Simulation summary

When Pd substituting for Ir in Ba2CaIrO6 (space group Fm-3m) (1 in 4) is calculated with DFT-PBE (remark: not the ground state; doubtful), the energy of substitution is 2.34 eV.
We ran PET-OMAD-S (machine-learned potential) on In incorporated on the Mo sublattice (InMo) in CMo (space group P6$_{3}$/mmc) (1 of 18 replaced) and found that its energy of substitution is 4.19 eV.
When Li incorporated on the Cu sublattice (LiCu) (next to 8 Al and 3 Co) in Al$_{6}$CoCu$_{2}$Ni (space group P3m1) (1 of 6 replaced) is calculated with DFT (LDA) (remark: doubtful: it includes the strain energy of another functional's geometry), the energy of substitution is 0.61 eV.
We ran DFT-r2SCAN on Cr substituting for Mo in WMoPt2 (space group Pmm2) (1 in 8) and found that its energy of substitution is 0.67 eV.
We ran MACE-MPA-0 (machine-learned potential) on C substituting for N (next to 3 Al and 3 Y) in Y2ScAlN4 (space group R-3m) (1 in 16) and found that its energy of substitution is 3.20 eV.
We ran DFT-PBEsol on Y substituting for La in tetragonal LaC2 (space group I4/mmm) (1 in 8) and found that its energy of substitution is -0.04 eV.
We ran MACE-MPA-0 (machine-learned potential) on Sb incorporated on the S sublattice (SbS) in CsLaS$_{2}$ (space group R$\bar{3}$m) (1 of 14 replaced) and found that its energy of substitution is 3.07 eV.
We ran SevenNet-l3i5 (machine-learned potential) on Ge incorporated on the Al sublattice (GeAl) (site 1 of 2) in defect chalcopyrite Al$_{2}$Se$_{4}$Zn (1 of 10 replaced) and found that its energy of substitution is 1.91 eV.
We ran RPBE on Al substituting for Cd in CdSnAs2 (space group R-3m) (1 in 7) (remark: doubtful: it includes the strain energy of another functional's geometry) and found that its energy of substitution is -0.51 eV.
We ran SevenNet-0 (machine-learned potential) on Al incorporated on the Cd sublattice (AlCd) in CdHgSeTe (space group P3m1) (1 of 9 replaced) and found that its energy of substitution is -0.49 eV.
When Al substituting for As in NbSiAs (space group P4/nmm) (1 in 8) is calculated with PET-MAD-S 1.6 (machine-learned potential), the energy of substitution is 0.75 eV.
We ran PET-MAD-S 1.6 (machine-learned potential) on Ti incorporated on the Hf sublattice (TiHf) in AuHf$_{2}$ (space group I4/mmm) (doped at 1 in 18, biaxially strained by -0.75% in the (001) plane) and found that its energy of substitution is 0.17 eV.